crystal	case	theory	remark	monolayer height, measured from the uncoated surface's highest atom to the molecules' highest atom with H omitted [Å]
pristine Au(111)	ordered monolayer of the phosphonic acid C11H26NO3P (R-PO(OH)2 → RPO3H* + ½ H2, R = 11-aminoundecyl), 1-molecule cell, 4.58 molecules/nm²	rev-vdW-DF2	this kind of calculation missed its lab check; without the herringbone reconstruction	15.2